First-principles data

* bare Cu(111), C atom (in C4FeO4; bonded to O and Fe; one of 2 alike) of reacted Fe(CO)5 (split into C4FeO4 (on Cu) and CO (on Cu)), coverage 1.14 per nm²: r2SCAN ΔSCF on r2SCAN+rVV10 geometries (remark: not checked against measurements; other products may be lower) core-level C 1s binding-energy shift (relative to C bonded to O and Fe in gaseous Fe(CO)5, the mean over its unlike such atoms, after adding the adsorbate-free surface's work function) -3.08 eV, initial-state part of the C 1s shift (relative to C bonded to O and Fe in gaseous Fe(CO)5, the mean over its unlike such atoms, after adding the adsorbate-free surface's work function) -0.51 eV, final-state (screening) part of the C 1s shift (relative to C bonded to O and Fe in gaseous Fe(CO)5, the mean over its unlike such atoms, after adding the adsorbate-free surface's work function) -2.57 eV
* conversion of surface-bound MoCl5 and Si(CH3)3 into surface-bound MoCl4 and SiCl(CH3)3 on Mo(110): RPBE//rev-vdW-DF2 (remark: this method puts whole depositions too far uphill) reaction energy (each species adsorbed separately) -0.31 eV
* amorphous InGaZnO4 of low density (4.75 g/cm³), O atom (of a hydroxyl; neighbours Zn at 2.21 Å (which has 4 O), In at 2.26 Å (6 O), In at 2.43 Å (6 O); H at 0.973 Å; 0.97 Å from the defect) at interstitial H (charge +1; as a hydroxyl; nearest metals Zn at 2.6 Å, In at 2.6 Å, In at 2.7 Å, Ga at 3.3 Å and Ga at 3.6 Å): DFT-r2SCAN (remark: such values missed their lab check; a learned potential made the glass; includes a lasting rearrangement of the glass) quadrupole coupling C_Q of ¹⁷O -5.39 MHz, field-gradient asymmetry η 0.50
* fragmentation of adsorbed SiClN(CH3)2 into N(CH3)2 and SiCl adspecies on Si-terminated NbSi2(10-12): rev-vdW-DF2 N-Si distance in the transition state (breaking bond) 2.69 Å, magnitude of the transition state's imaginary frequency (rigid slab) 137 cm-1, net Bader charge on the adsorbate in the transition state -0.90 e, zero-point correction to the forward barrier -0.05 eV
* free-standing HfO2 slab (parent phase: polar orthorhombic Pca21, orientation: (101), cation layers: 8), polar axis ∥ c, biaxial strain ε = -3%, 1 × (OH⁻ on the +P face, H⁺ on the −P face) added per 34 Å² surface cell: PBEsol on r2SCAN+rVV10 geometries (remark: not checked against measurements) surface energy (mean of both faces, relative to the equally strained crystal and free H2O at 0 K) 1.12 J/m², energy relative to the bulk monoclinic (P21/c) phase without strain and free H2O at 0 K 440.6 meV per cation, energy of the equally strained crystal that it was cut from relative to the bulk monoclinic (P21/c) phase without strain 140.3 meV per cation
* a-Al2O3 with a surface OH coverage of 7.2 per nm², reaction O-H* + Ru(tmm)(CO)3 → O-Ru(CO)3(tmm·H)* (Ru(tmm)(CO)3 = tricarbonyl(trimethylenemethane)ruthenium), A = 1.11 nm², P = 10 Pa: transition-state theory on HSE06-D3(BJ)//r2SCAN+rVV10 (remark: r2SCAN+rVV10 missed its lab check on sticking probabilities; a lower path may exist; one patch of a glass that a learned potential made; the slab has a lower form; with estimated vibrations) log10 of the rate constant of the reaction from the adsorbed state in s⁻¹ (250 °C) 2.2
* non-crystalline Ga-Zn oxide of metal composition Ga:Zn = 1:1, O atom (bonded to 2 Ga and 2 Zn; 3.61 Å from the defect) at an O vacancy (charge +2; the missing O was bonded to 2 Ga and 2 Zn; nearest metals Ga at 2.5 Å, Zn at 2.6 Å, Zn at 3.0 Å, Ga at 3.1 Å and Zn at 3.1 Å): DFT-r2SCAN (remark: such values missed their lab check; a learned potential made the glass) quadrupole coupling C_Q of ¹⁷O -3.28 MHz, field-gradient asymmetry η 0.51
* amorphous phase of In-Ga-Zn-O with 5:1:3 cation stoichiometry, O atom (bonded to 3 In and 1 Zn at 2.02 to 2.31 Å), quenched sample no. 3, free of defects: LAK on r2SCAN geometries (remark: such values missed their lab check; a learned potential made the glass) quadrupole coupling C_Q of ¹⁷O 2.91 MHz
* reaction Ni(acac)* + H* → Ni* + Hacac* on Ni(111), Hacac: acetylacetone (enol), acac: acetylacetonate: optB88-vdW//rev-vdW-DF2 (remark: the same calculation in rev-vdW-DF2 missed its lab check; the saddle is only one stage's, and another may be higher; DFT didn't follow the whole path) activation barrier from the separately adsorbed reactants 1.36 eV
* AlN, interstitial molybdenum, zero net charge: DFT-r2SCAN distance from Mo to Al (the 4th to 6th nearest Al) 2.43 Å, stretching force constant between Mo and Al (the 4th to 6th nearest Al) 7.6 eV/Å²
* Si(100)-(2×1) with two Cl per dimer, one on each dimer atom, reaction Ge2H6 → GeH2(GeH3)* + H* (opening one of the surface's Si-Si bonds), A = 1.18 nm², P = 10 Pa: transition-state theory on ωB97M-V//r2SCAN+rVV10 (remark: r2SCAN+rVV10 missed its lab check on sticking probabilities; a lower path may exist; the product can fall back, so it assumes a further step that takes 1 s; with estimated vibrations) log10 of the net rate per site in s⁻¹, ignoring competing reactions (150 °C) -24.5, log10 of the net rate per site in s⁻¹, ignoring competing reactions (250 °C) -19.8, log10 of the net rate per site in s⁻¹, ignoring competing reactions (350 °C) -16.7, log10 of the net rate per site in s⁻¹, ignoring competing reactions (450 °C) -15.8
* CH3CHCHC(ads) on Mo3Si(110) with Si termination: rev-vdW-DF2 shortest bond from adsorbate C to surface Si 1.85 Å, shortest bond from adsorbate C to surface Mo 2.16 Å, longest C-C bond length within the adsorbate 1.53 Å, longest C-H bond length within the adsorbate 1.11 Å
* the reaction CH3CH* + O* → CH3C* + OH* on Rh(111): RPBE//rev-vdW-DF2 (remark: only an estimate, as no saddle converged) activation barrier from the separately adsorbed reactants 0.87 eV
* interstitial H in amorphous Ga-Zn oxide (Ga:Zn = 1:5), 150-atom sample no. 6, Fermi level at the conduction band minimum, against ½H2: DFT-r2SCAN (remark: a learned potential made the glass; the activation energy is too high, to judge by measurements) lowest formation energy plus long-range migration barrier (charge +1) 0.19 eV
* amorphous SiO2 with 4.1 OH per nm², reaction [CH3O3S]* + Mo(CO)6 → [CH3O3S]Mo(CO)5* + CO at a full inhibitor layer of methanesulfonic acid (bound by MeSO3H + OH* → CH3SO3* + H2O; 3.4 per nm²), 1.45 nm² cell: r2SCAN+rVV10 (remark: not checked against measurements; one patch of a glass that a learned potential made; the slab has a lower form) transition-state energy (relative to the separated reactants) 0.90 eV, activation barrier (from the adsorbed state) 1.53 eV, reaction energy (from the separated reactants to the adsorbed products) 0.44 eV, reaction energy (from the separated reactants to the separated products) 0.62 eV
* two-atom system of uncharged Li and Si in free space, lowest electronic state found, head-on collision, vs. center-of-mass energy: scalar-relativistic Hartree-Fock (remark: not checked against measurements) distance of closest approach (at 1 eV) 1.691 Å, distance of closest approach (at 3 eV) 1.524 Å, distance of closest approach (at 10 eV) 1.188 Å, distance of closest approach (at 30 eV) 0.848 Å, distance of closest approach (at 100 eV) 0.585 Å, distance of closest approach (at 300 eV) 0.3879 Å
* (0001)-oriented β-Si3N4 with surface concentrations of 6.0 × 10¹⁴ NH2/cm² and 6.0 × 10¹⁴ NH/cm², B atom (bonded to 3 F, and to N of the surface) of intact adsorbed BF3, adsorbate coverage of 0.67 per nm²: r2SCAN ΔSCF on r2SCAN+rVV10 geometries (remark: its lab check passed, but had no case like this) core-level B 1s binding energy (from the vacuum level of the adsorbate-free surface, calibrated to one measured line) 197.65 eV
* gas-phase dissociative ionization e⁻ + LaCl2(NEtMe) → LaCl2⁺ + NEtMe + 2 e⁻: r2SCAN-D4//ωB97X-D3(BJ) (remark: not checked against measurements) thermochemical threshold energy at 0 K 9.47 eV
* amorphous phase of In-Ga-Zn-O with 1:4:1 cation stoichiometry, In atom (bonded to 5 O at 2.03 to 2.35 Å), quenched sample no. 2, free of defects: DFT-r2SCAN (remark: such values missed their lab check, which had only other elements; a learned potential made the glass) quadrupole coupling C_Q of ¹¹⁵In -300 MHz, field-gradient asymmetry η 0.30
* TiO2 (anatase, 8 f.u.) with V on 1 of the Ti sites and N on 1 of the O sites, configuration: lowest energy found, stress: zero, space group: Cm, axes: ideal anatase with a ≤ b: DFT-PBEsol (remark: not checked against measurements) lattice constant a 3.749 Å, lattice constant b 3.819 Å, lattice constant c 9.440 Å, volume per formula unit 33.80 Å³, largest deviation of a cell angle from 90° 0.3 degrees
* (2×2)-O/Ru(0001) (0.25 ML, hcp hollow), surface Ru atom (bonded to O and 9 Ru, and to Cl of the adsorbate; 1.1 Å below the adsorbate-free surface's top heavy atom) beside reacted SiMe2Cl2 (split into C2H6ClSi (on O and Ru) and Cl (on Ru)), adsorbate coverage of 0.99 per nm²: r2SCAN on r2SCAN+rVV10 geometries (remark: other products may be lower) Bader charge of Ru (ground state) 0.32 e, Bader charge of Ru (with the core hole, counting its charge) 0.01 e
* NiSi [Pnma], MnP-type structure, axes b < a < c, in tension along [010], other stresses relaxed: DFT-r2SCAN volume change (at 12.5% tensile strain) 0.5 %, volume change (at 15% tensile strain) -0.3 %, volume change (at 15.8% tensile strain) -0.4 %, volume change (at 16.6% tensile strain) -0.7 %, volume change (at 17.5% tensile strain) -1.1 %, volume change (at 18.1% tensile strain) -1.4 %
* Pb_In in free-standing monolayer InSe: r2SCAN+rVV10 (remark: not checked against measurements) formation energy when neutral (from fcc Pb and solid In) 1.46 eV
* m-phase HfO2 (P21/c), Y dopant at 6.25% of cation sites, O vacancies at 1.56% (charge-compensating) and 1.56% (uncompensated) of O sites, unstressed, disorder represented by a single Hf30Y2O62 quasirandom cell: HSE06 on r2SCAN+rVV10 geometries (remark: not checked against measurements) highest filled level relative to the polar Pca21 phase's (aligned at the anions) -0.19 eV, lowest empty level relative to the polar Pca21 phase's (aligned at the anions) -0.05 eV
* phenol adsorbed on bare Ir(111), not dissociated, surface concentration 0.98E14 cm-2: rev-vdW-DF2 (remark: the same calculation in r2SCAN+rVV10 missed its lab check) adsorption energy (negative if bound) -2.11 eV
* Ti-site-substituted BaTiO3 in the perovskite structure (2 Zr per 8 f.u.), SG Cm, 1 SQS, stress = 0, pseudocubic a ≤ b ≤ c: DFT-PBEsol (remark: not checked against measurements; the cell is polar, so this may be a frozen ferroelectric's response; includes local shifts around the defects) ionic polarization from formal charges 22.1 μC/cm²
* the gas-phase dissociative electron attachment e⁻ + SbCl2(OEt) → SbCl(OEt) + Cl⁻: ωB97M-V//ωB97X-D3(BJ) (remark: not checked against measurements) thermochemical threshold energy at 0 K -0.04 eV
* 4H-SiC, fluorine–oxygen defect pair (F_i–O_C), 4H polytype, charge 0, spin 1/2, on the quasi-cubic site of C, about Cs symmetry, nucleus: C with 4 Si at 1.84 to 1.89 Å, 1.84 Å from the atom with the most spin, mean of 2 alike: r2SCAN on HSE06 geometries net spin on the atom (in its Voronoi cell) 0.021 electrons
* rutile TiO2 with 2 Al for Ti and 1 O vacancy in 8 formula units, lowest arrangement found, (001) film clamped to the lattice of RuO2, space group Cm, the ideal rutile cell's axes a ≤ b: DFT-PBEsol (remark: not checked against measurements; undoped rutile TiO2 comes out much too soft; includes local shifts around the defects) mean polar displacement of Ti along a 0.035 Å, mean polar displacement of Ti along b 0.035 Å, mean polar displacement of Ti along c 0.048 Å, ionic polarization from formal charges 12.4 μC/cm²
* cubic BN [F-43m], sodium substitutional on boron, charge state +1, 3 unpaired electrons, free-carrier scattering neglected, defect concentration 1 × 10²⁰ cm⁻³: HSE06 (partly with r2SCAN force constants) + T-matrix and Boltzmann transport (remark: the same calculation in r2SCAN missed its lab check on dopants that give free carriers; the defect's scattering is probably a little low; leaves out scattering by the defect's spin or reorientation; from a small supercell, whose images affect the defect strongly) mean phonon-defect scattering rate from the force-constant change alone (3 THz) 2.2 ns⁻¹, mean phonon-defect scattering rate from the force-constant change alone (4 THz) 12 ns⁻¹, mean phonon-defect scattering rate from the force-constant change alone (6 THz) 720 ns⁻¹, mean phonon-defect scattering rate from the force-constant change alone (8 THz) 140 ns⁻¹, mean phonon-defect scattering rate from the force-constant change alone (12 THz) 81 ns⁻¹, mean phonon-defect scattering rate from the force-constant change alone (16 THz) 130 ns⁻¹
* the gas-phase silylation SiH2Cl2 + Si2H6 → SiH3SiH2Cl + SiH3Cl: PBE0-D3(BJ)//ωB97X-D3(BJ) (remark: not checked against measurements) reaction enthalpy at 298 K 8.8 kJ/mol
* BSG (Si30B8O72, B:Si = 4:15), reaction Si-O + H2O → Si-OH + H-O of one molecule with one Si-O bond, product of attack on a representative 1.63 Å Si–O bond, attacked Si initially coordinated by 4 O, leaving O by 2 Si at 124° to that bond: r2SCAN+rVV10 (remark: the glass is a bond-switching model) distance from the attacked Si to the leaving O 3.61 Å, distance from the attacked Si to the molecule's O 1.61 Å, distance from the molecule's O to the transferred H 3.42 Å, distance from the leaving O to the transferred H 0.96 Å